Simulation summary

With DFT (r2SCAN), we obtain for an O atom (bonded to 1 In, 1 Ga and 2 Zn; 3.52 Å from the defect) at an O vacancy (charge 0; the missing O was bonded to 1 Ga and 2 Zn; nearest metals Ga at 1.6 Å, Zn at 1.7 Å, Zn at 2.1 Å, Zn at 2.9 Å and Ga at 3.0 Å) in low-density non-crystalline InGaZnO$_{4}$ (mass density 5.24 g/cm³) (remark: not checked against measurements; a learned potential made the glass; includes a lasting rearrangement of the glass; with the core hole its sign may differ) an O 1s XPS binding energy shift (initial-state approximation) referenced to the mean of all O sites in the defect-free film of 0.14 eV and an O 1s binding energy shift in the initial-state approximation, relative to the same atom without the defect of -0.13 eV.